Calculated properties

The Zn–Sn complex (Zn_Ga–Sn_In) in InGaZnO₄ (IGZO) (P2/m) (cation-ordered cell, minimum-energy defect configuration for every charge state) was studied in hybrid DFT (HSE06) (remark: not checked against measurements), where its relaxation volume (charge state +1, electron reservoir at the VBM) equals 4.2 Å3 and its ΔV_rel (q = +1, E_F = E_C) equals 7.9 Å3.